DFT results

Ga3Al2P2Sb3 [I-4m2, #119], fixed Ga3Al2As2Sb3 cell | PBEsol | isotropic shear modulus μ (Hill approximation): 34.00 GPa | VRH-averaged elastic modulus E: 83.23 GPa | second-order elastic constant C11: 101.1 GPa | second-order elastic constant C12: 16.76 GPa | second-order elastic constant C13: 33.63 GPa | second-order elastic constant C33: 82.03 GPa